Calculations on Al2S3 [C2/m, No. 12] (biaxial ε∥ = -2%, (001) plane) with r²SCAN+D3(BJ) yield an a-axis lattice constant of 13.07 Å, a cell parameter along the b axis of 3.605 Å, a c lattice constant of 9.275 Å, a mass per unit volume of 2.304 g cm⁻³, a mean nearest-neighbour distance of 2.202 Å and a shortest S nearest-neighbour distance of 2.160 Å. In experiments on unstrained Al2S3 (phase not stated), the density is 2.33 g/cm³ (single crystal, X-ray density, X-ray diffraction).
With SevenNet-0 (machine-learned potential), we obtain for Ni3Ag [Pm-3m, No. 221] (cell parameters taken from Ni3In) a lowest zone-center optical phonon frequency (negative if imaginary) of 86.66 cm-1.